Computed values

## Mg3Ru2Ag (P4/mmm)
r2SCAN+rVV10 results
net moment: 0.31 μB/atom

## monoclinic CuNiGe3O8 (#8), -2.25% (100) biaxial strain
r2SCAN+rVV10 results
net moment: 0.23 μB/atom